Compound & System & Method & Wiberg bond index between In and the carboxyl O of the ligand & Wiberg index for the indium–hydroxide bond & Lowest In–OH2 Wiberg bond index & Largest In–O(water) Wiberg bond index \\
\hline
aqueous [In(C3H7NO2)(OH)(H2O)4]²⁺ & octahedral, singlet, ligand bound by 1 carboxyl O, protonated at amine N; ligand, in any protonation state: L-alaninate & ωB97M-V/SMD//B3LYP-D4 with no outer waters & 0.38 & 0.61 & 0.27 & 0.30 \\